Computed values

Crystal & System & Method & Remark & Result \\
\hline
isolated neutral Be–Kr atom pair & energies in the center-of-mass system, collision at zero impact parameter, lowest state found & scalar-relativistic CCSD(T) & not checked against measurements & distance of closest approach (at 1000 eV) 0.334 Å; distance of closest approach (at 3000 eV) 0.1957 Å \\
an isolated pair of neutral Al and Rh atoms & lowest electronic state found, head-on collision, by centre-of-mass energy & scalar-relativistic Hartree-Fock & not checked against measurements & distance of closest approach (at 1000 eV) 0.518 Å; distance of closest approach (at 3000 eV) 0.3484 Å \\
isolated neutral K–Bi atom pair & energies in the center-of-mass system, collision at zero impact parameter, lowest state found & scalar-relativistic MP2 & not checked against measurements; lacks spin-orbit coupling, which matters here & distance of closest approach (at 1 eV) 2.465 Å; distance of closest approach (at 3 eV) 2.203 Å; distance of closest approach (at 10 eV) 1.831 Å; distance of closest approach (at 30 eV) 1.517 Å; distance of closest approach (at 100 eV) 1.185 Å \\
an isolated pair of neutral S and As atoms & lowest electronic state found, head-on collision, by centre-of-mass energy & scalar-relativistic LDA & not checked against measurements & distance of closest approach (at 1000 eV) 0.507 Å; distance of closest approach (at 3000 eV) 0.3349 Å \\
an isolated pair of neutral P and Lu atoms & lowest electronic state found, head-on collision, by centre-of-mass energy & scalar-relativistic CCSD(T) & not checked against measurements; less sure, as one determinant describes the pair poorly & distance of closest approach (at 30 eV) 1.309 Å \\
isolated neutral Si–V atom pair & energies in the center-of-mass system, collision at zero impact parameter, lowest state found & scalar-relativistic r2SCAN & not checked against measurements & distance of closest approach (at 300 eV) 0.673 Å; distance of closest approach (at 1000 eV) 0.440 Å; distance of closest approach (at 3000 eV) 0.288 Å \\
isolated neutral Cl–Rb atom pair & energies in the center-of-mass system, collision at zero impact parameter, lowest state found & scalar-relativistic PBE0 & not checked against measurements & distance of closest approach (at 1 eV) 1.942 Å; distance of closest approach (at 3 eV) 1.857 Å; distance of closest approach (at 10 eV) 1.663 Å; distance of closest approach (at 30 eV) 1.381 Å; distance of closest approach (at 100 eV) 1.063 Å; distance of closest approach (at 300 eV) 0.788 Å \\
isolated neutral B–Ni atom pair & energies in the center-of-mass system, collision at zero impact parameter, lowest state found & scalar-relativistic Hartree-Fock & not checked against measurements & distance of closest approach (at 10 eV) 1.146 Å; distance of closest approach (at 30 eV) 0.899 Å; distance of closest approach (at 100 eV) 0.683 Å; distance of closest approach (at 300 eV) 0.502 Å; distance of closest approach (at 1000 eV) 0.3178 Å; distance of closest approach (at 3000 eV) 0.196 Å \\
isolated neutral Rb–Hg atom pair & energies in the center-of-mass system, collision at zero impact parameter, lowest state found & scalar-relativistic PBE0 & not checked against measurements & distance of closest approach (at 1 eV) 2.673 Å; distance of closest approach (at 3 eV) 2.306 Å; distance of closest approach (at 10 eV) 1.883 Å; distance of closest approach (at 30 eV) 1.546 Å; distance of closest approach (at 100 eV) 1.225 Å; distance of closest approach (at 300 eV) 0.968 Å \\
isolated neutral Zn–W atom pair & energies in the center-of-mass system, collision at zero impact parameter, lowest state found & scalar-relativistic Hartree-Fock & not checked against measurements; lacks spin-orbit coupling, which matters here & distance of closest approach (at 1 eV) 2.293 Å; distance of closest approach (at 3 eV) 2.030 Å; distance of closest approach (at 10 eV) 1.709 Å; distance of closest approach (at 30 eV) 1.413 Å; distance of closest approach (at 100 eV) 1.112 Å \\
isolated neutral N–Sb atom pair & energies in the center-of-mass system, collision at zero impact parameter, lowest state found & scalar-relativistic LDA & not checked against measurements & distance of closest approach (at 1 eV) 1.423 Å; distance of closest approach (at 3 eV) 1.382 Å; distance of closest approach (at 10 eV) 1.284 Å; distance of closest approach (at 30 eV) 1.129 Å; distance of closest approach (at 100 eV) 0.890 Å; distance of closest approach (at 300 eV) 0.662 Å \\
isolated neutral Mg–Y atom pair & energies in the center-of-mass system, collision at zero impact parameter, lowest state found & scalar-relativistic Hartree-Fock & not checked against measurements & distance of closest approach (at 1000 eV) 0.4967 Å; distance of closest approach (at 3000 eV) 0.3233 Å \\
isolated neutral S–Sb atom pair & energies in the center-of-mass system, collision at zero impact parameter, lowest state found & scalar-relativistic ωB97M-V & not checked against measurements & distance of closest approach (at 1 eV) 1.763 Å; distance of closest approach (at 3 eV) 1.701 Å; distance of closest approach (at 10 eV) 1.565 Å; distance of closest approach (at 30 eV) 1.363 Å; distance of closest approach (at 100 eV) 1.074 Å; distance of closest approach (at 300 eV) 0.816 Å \\
isolated neutral Si–Sb atom pair & energies in the center-of-mass system, collision at zero impact parameter, lowest state found & scalar-relativistic CCSD(T) & not checked against measurements; the basis may hold a barely bound electron too tightly & distance of closest approach (at 3000 eV) 0.3735 Å \\
isolated neutral O–Tl atom pair & energies in the center-of-mass system, collision at zero impact parameter, lowest state found & scalar-relativistic r2SCAN & not checked against measurements & distance of closest approach (at 1000 eV) 0.502 Å; distance of closest approach (at 3000 eV) 0.3384 Å \\
an isolated pair of neutral K and Cu atoms & lowest electronic state found, head-on collision, by centre-of-mass energy & scalar-relativistic CCSD(T) & not checked against measurements & distance of closest approach (at 1000 eV) 0.508 Å; distance of closest approach (at 3000 eV) 0.3385 Å \\